Simulation summary

| Compound | Space group | System | Method | Remark | Result |
|---|---|---|---|---|---|
| scandium trialuminide (Al₃Sc) | Pm3̄m, #221 | zinc incorporated on the scandium sublattice (ZnSc) | r2SCAN meta-GGA | - | Bader charge of Zn -0.40 e; magnetic moment of Zn 0.0 μB; relaxation volume -1.1 Å³; shortest Zn-Al distance 2.83 Å |
| fluorinated wurtzite ZnO(10-10), with 11.9 F per nm² | - | surface Zn atom (bonded to 3 O and F, and to O of the adsorbate; 2.5 Å below the adsorbate-free surface's top heavy atom) beside reacted HCOOH (split into CHO2 (on Zn) and H (on O)), coverage 0.75 per nm² | r2SCAN on r2SCAN+rVV10 geometries | the surface is metastable, as it has a lower form; other products may be lower | Bader charge of Zn (ground state) 1.36 e; Bader charge of Zn (with the core hole, counting its charge) 1.95 e |
| zirconium(III) nitride (ZrN) | Fm3̄m, #225 | interstitial zinc (Znᵢ) diffusion | r2SCAN meta-GGA | - | Bader charge of Zn (in the lowest state) -0.99 e; magnetic moment of Zn (in the lowest state) 0.0 μB; relaxation volume (in the lowest state) 22.4 Å³; shortest Zn-N distance (in the lowest state) 1.86 Å |
| aluminum monophosphide (AlP) | F4̄3m, #216 | substitutional Zn on the Al site at the (111) intrinsic stacking fault, charge -1 | r2SCAN (VASP) | - | Bader charge of Zn (on the site nearest the fault plane) 0.6 e; shortest Zn-P distance (on the site nearest the fault plane) 2.375 Å; displacement of Zn off its site (on the site nearest the fault plane) 0.01 Å; Bader charge of Zn (far from the fault) 0.6 e; shortest Zn-P distance (far from the fault) 2.371 Å; displacement of Zn off its site (far from the fault) 0.00 Å |
| amorphous InGaZnO₄ with 6.9 OH groups/nm² | - | surface Zn atom (bonded to 3 O, and to I of the adsorbate; 0.8 Å below the adsorbate-free surface's top heavy atom) beside reacted SiH2I2 (split into SiH2 (on O), I (on Zn) and I (on In)), coverage 0.86 per nm² | r2SCAN on r2SCAN+rVV10 geometries | one small patch, and a learned potential made the glass; the surface is metastable, as it has a lower form; other products may be lower | Bader charge of Zn (ground state) 1.17 e; Bader charge of Zn (with the core hole, counting its charge) 1.70 e |
| Zn_i in a-C:H with 36 at.% H | - | charge 0, mean over cells | r2SCAN meta-GGA | the glass is a bond-switching model | Bader charge of Zn (at the transition state of migration) 0.23 e; net spin moment (at the transition state of migration) 0 μB; distance from Zn to its nearest atom (at the transition state of migration) 2.07 Å; strain energy of the glass (at the transition state of migration) 0.44 eV |
| ruthenium monoaluminide (RuAl) | Pm3̄m, #221 | vacancy-mediated zinc diffusion, on Al's site, paired with a vacancy of Al | r2SCAN meta-GGA | a structure wasn't relaxed in its final electronic state | Bader charge of Zn (in the lowest state) 0.25 e; magnetic moment of Zn (in the lowest state) 0.0 μB; relaxation volume (in the lowest state) -0.9 Å³; shortest Zn-Ru distance (in the lowest state) 2.57 Å; shortest Zn-Al distance (in the lowest state) 2.93 Å |
| Zn substituting for Ti in amorphous TiN | - | mean over sites | r2SCAN meta-GGA | a learned potential made the glass | Bader charge of Zn 1.05 e; Bader volume of Zn 10.6 Å³; magnetic moment of Zn 0.0 μB; distance from Zn to its nearest atom 2.00 Å |
| nickel monoaluminide (NiAl) | Pm3̄m, #221 | zinc incorporated on the aluminum sublattice (ZnAl) | r2SCAN meta-GGA | - | Bader charge of Zn 0.15 e; magnetic moment of Zn 0.0 μB; relaxation volume -0.3 Å³; shortest Zn-Ni distance 2.50 Å; shortest Zn-Al distance 2.85 Å |
| c-diindium trioxide | - | zinc–fluorine complex (ZnIn–FO), charge 0, on the In site with 6 O at 2.13 to 2.23 Å, atom: Zn with 5 O at 2.04 to 2.23 Å and 1 F at 2.61 Å, part of the defect | r2SCAN meta-GGA | - | Bader charge of Zn (ground state) 1.35 e |
| extra Zn atom in organosilicate glass (SiCOH) with one methyl group to three Si | - | charge 0, mean over cells | r2SCAN meta-GGA | the glass is a bond-switching model | Bader charge of Zn (at the start of migration) 0.07 e; net spin moment (at the start of migration) 0 μB; distance from Zn to its nearest atom (at the start of migration) 3.01 Å; strain energy of the glass (at the start of migration) 0.01 eV |
| Zn on free-standing divacancy graphene | - | where it lands | r2SCAN+rVV10 | - | Bader charge of Zn 0.10 e; Hirshfeld moment of Zn 0.00 μB; net spin moment 0 μB; shortest Zn-C distance 3.16 Å |